Within BLYP, iridium substituting for niobium in ferroelectric lithium metaniobate (sublattice concentration 1/8) is found to have a calculated largest energy gap near the Fermi level of 1.467 eV and a calculated E_LUMO − E_HOMO of 0.000 eV. When undoped LiNbO3 (R3c) is measured, the optical gap is 3.78 eV.
Within PBEsol0, a neutral yttrium monovacancy in YLF (lithium yttrium tetrafluoride) (24-atom supercell) (remark: doubtful: the cell, or its vacuum, may be too small for this result) is found to have a calculated largest energy gap near the Fermi level of 6.087 eV and a calculated E_LUMO − E_HOMO of 3.831 eV. When undoped LiYF4 (scheelite, I41/a) is measured, the band gap is 10.3 eV (single crystal).